Calculated properties

harmonic transition-state theory on r2SCAN+rVV10//rev-vdW-DF2 gives the surface reaction CH$_{2}$CC_ads → CHCC_ads + H_ads on single-crystal Ru(10-11) (remark: the same calculation in rev-vdW-DF2 missed its lab check on barriers) a log10(k$_{1}$/s⁻¹), forward step, T = 200 °C of 9.4, a log10(k$_{1}$/s⁻¹), forward step, T = 300 °C of 10.1, a log10(k$_{1}$/s⁻¹), forward step, T = 400 °C of 10.6 and a 300 °C reverse rate constant per site at unit coverages, log10(k/s⁻¹) of 6.0.